Simulation summary

With r2SCAN+rVV10, we obtain for the band of the Al-O stretch of OH bonded to Al and Hf (mixed with the Hf-O stretch of OH bonded to Al and Hf; Hf-O stretch of OH bonded to Hf and Si; one mode per cell) at the reacting site after the step Hf-O-H* + AlMe3 → Hf-O-AlMe2* + CH4 (earlier: HfCl4 binds at O-H and loses Cl as HCl, then H2O replaces the grafted group's Cl with OH, releasing HCl (three times)) on α-cristobalite SiO2(101) with 4.9 single silanols per nm² (1.6 nm² cell) (remark: not checked against measurements; the product may have lower forms; less sure, as it couples to atoms that were held) an infrared intensity (per cell, field normal to the surface) of 7.6 km/mol.
With rev-vdW-DF2, we obtain for the band of the antisymmetric deformation of SiH3 bonded to Si (2 modes per cell) at the reacting site after the step Si2H6(g) → Si2H5* + H* (at two neighbouring top atoms (bare Si and bare Si)) on Si(111) surface with all other sites capped by H (1.2 nm² cell) (remark: not checked against measurements; the product may have lower forms) an infrared intensity (per cell, field normal to the surface) of 40 km/mol.